compound  space group  case  method  remark  result
CeZn3  Pnma  dilute Sr solute  r2SCAN  it replaces Ce  heat of solution at saturation 0.30 eV; change of volume 6.1 Å³ per solute atom
GeTa2O6  Cc  neutral O vacancy, site 4a at 0.06 0.08 0.3, O-rich  r2SCAN  -  unrelaxed formation energy 5.72 eV; change of net moment 0.0 μB